SiC (P63/mmc), +2% uniaxial strain along [11-20], other dimensions held
functional: non-SCC DFTB (tight binding)
energy relative to the unstrained cell: 9.235 meV/atom
uniaxial stress, positive in tension: 12.63 GPa

CuAu-I ordered InGaAs2 (P-4m2), +0.8% biaxial strain in the (001) plane
functional: r²SCAN
lattice constant a: 4.188 Å
lattice constant c: 5.872 Å
density: 5.392 g/cm³
mean distance to the nearest neighbour: 2.526 Å
shortest distance from In to its first shell of neighbours: 2.626 Å
longest distance from In to its first shell of neighbours: 2.626 Å